Calculated properties

* free-standing (100) slab of tetragonal (P42/nmc) ZrO2 with 8 cation layers, top and bottom surfaces each with 1 NH3 added per 37 Å², Miller indices of the 3.6 × 3.6 × 5.2 Å cell: r2SCAN+rVV10 (remark: not checked against measurements; it may have no barrier to the lower form; sensitive to the arrangement of H; only metastable) magnitude of the vacuum-level offset between the two faces 0.01 eV